Simulation summary

1. Y2VZnN in P4/mmm: DFT (r2SCAN) resistivity times mean free path along worst axis 35.8 ×10⁻¹⁶ Ω m², spin polarisation of current -23 %
2. K2Rh2NpSe6 in C2/m: hybrid DFT (HSE06) calculated band gap 1.6 eV
3. Sc2Ni3Rh in R-3m: DFT (r2SCAN) nearest neighbours (Ni–Ni) 2.42 Å, nearest neighbours (Ni–Rh) 2.51 Å, nearest neighbours (Sc–Rh) 2.85 Å
4. Sr2ZnSbP in P21/m: r²SCAN+rVV10 elastic constant (C44) 28.1 GPa, elastic constant (C55) 13.2 GPa, elastic constant (C66) 25.4 GPa, elastic constant (C15) 8.1 GPa, elastic constant (C25) -1.1 GPa, elastic constant (C35) 0.1 GPa